First-principles data

At the DFT (PBEsol) level, TaNbWMo [P4mm, tetragonal] shows a bulk modulus of 248 GPa. According to PET-OMat-S (machine-learned potential), Ni3Ge4 [C2/m, monoclinic] has a bulk modulus of 125 GPa. According to hybrid DFT (HSE06), ordered MgSe0.5Te0.5 [I-42d, tetragonal] has a bulk modulus of 43 GPa. At the SevenNet-0 (machine-learned potential) level, Sc3Ti5N8 [R-3m, rhombohedral] shows a bulk modulus of 241 GPa. At the PET-MAD-S 1.6 (machine-learned potential) level, CsK3Li2Sb2 [Pm, monoclinic] shows a bulk modulus of 14 GPa. At the MACE-MPA-0 (machine-learned potential) level, Sn2MnTe4 [C2/m] shows a bulk modulus of 30 GPa. According to PET-MAD-S 1.6+D3(BJ) (machine-learned potential), BrCl [Cmcm] has a bulk modulus of 12 GPa. According to EAM (force field), Ag9Cu [P2/m, monoclinic] has a bulk modulus of 109 GPa.